Computed values

* CaLaAuTe3 (space group Cmcm): r²SCAN+rVV10 main component Vzz of the EFG tensor at Au 7.41 ×10²¹ V/m², asymmetry parameter of the electric field gradient at Au 0.98, Au quadrupolar coupling constant CQ (absolute value) 97.9 MHz, highest nuclear quadrupole resonance frequency of gold 56.2 MHz
* cubic platinum dibismuthide: r²SCAN+rVV10 main component Vzz of the EFG tensor at Pt -3.07 ×10²¹ V/m², asymmetry parameter of the electric field gradient at Pt 0.00
* Ba2Au3Ga6 (space group P-62m): r2SCAN meta-GGA main component Vzz of the EFG tensor at Au -3.62 ×10²¹ V/m², asymmetry parameter of the electric field gradient at Au 0.62
* Y5Mg4Au (space group P4/mmm): r2SCAN meta-GGA main component Vzz of the EFG tensor at Au -13.2 ×10²¹ V/m², asymmetry parameter of the electric field gradient at Au 0.00, Au quadrupolar coupling constant CQ (absolute value) 175 MHz, highest nuclear quadrupole resonance frequency of gold 87.5 MHz
* LaPt6B2 (space group P6/mmm): r2SCAN meta-GGA main component Vzz of the EFG tensor at B -0.11 ×10²¹ V/m², B quadrupolar coupling constant CQ (absolute value) 0.112 MHz, highest nuclear quadrupole resonance frequency of boron 0.056 MHz
* Mg4IrZn (space group I4/mcm): r2SCAN meta-GGA main component Vzz of the EFG tensor at Ir -11.5 ×10²¹ V/m², asymmetry parameter of the electric field gradient at Ir 0.00
* La4Pd5Pt2 (space group P2/m): r2SCAN meta-GGA main component Vzz of the EFG tensor at Pt 32.5 ×10²¹ V/m², asymmetry parameter of the electric field gradient at Pt 0.37
* Zr2PtGa8 (space group P4/mmm): r2SCAN meta-GGA main component Vzz of the EFG tensor at Pt 10.0 ×10²¹ V/m², asymmetry parameter of the electric field gradient at Pt 0.00